Computed values

AuGa2Ti(111) surface in P4/mmm by RPBE (remark: on (111), next to Ti) -> barrier to splitting gaseous H2 in RPBE 0.18 eV, barrier to splitting adsorbed H2 in RPBE 0.40 eV, transition-state energy for splitting H2 in RPBE 0.18 eV
Au2BaF8 in I-4 by r2SCAN -> shear modulus 8 GPa, Young's modulus 22 GPa